* ZnGaInO4 (P2/m, monoclinic), Ag(Ga) defect, Ga and Zn ordered in rows, charge -2, atom: Zn with 5 O at 1.98 to 2.06 Å, 3.1 Å from the defect: r2SCAN ΔSCF (remark: such values missed their lab check, which had only other elements) core-level Zn 2p binding-energy shift (relative to the perfect crystal) -1.00 eV, initial-state part of the Zn 2p shift (relative to the perfect crystal) -0.99 eV, final-state (screening) part of the Zn 2p shift (relative to the perfect crystal) -0.01 eV